DFT results

Cu6InSn [P-6m2, #187]
functional: MACE-MPA-0 (machine-learned potential)
elastic constant C44: 38.92 GPa
Poisson's ratio (Hill average): 0.353
longitudinal speed of sound in a polycrystal: 4.137 km/s
transverse speed of sound in a polycrystal: 1.971 km/s
elastic Debye temperature: 271.2 K

IrO4Rb3 [I4/mmm, #139]
functional: SevenNet-0 (machine-learned potential)
elastic constant C44: 6.64 GPa
Poisson's ratio (Hill average): 0.316

In2Ga3AlSb6 [P-4m2]
functional: PET-MAD-S 1.6 (machine-learned potential)
elastic constant C44: 32.39 GPa
Poisson's ratio (Hill average): 0.272
Vickers hardness (empirical estimate): 3.734 GPa

FePdPt4 [P4/mmm, #123]
functional: r2SCAN
remark: doubtful
elastic constant C44: 82.00 GPa
Poisson's ratio (Hill average): 0.357
longitudinal speed of sound in a polycrystal: 4.353 km/s
transverse speed of sound in a polycrystal: 2.052 km/s
elastic Debye temperature: 280.1 K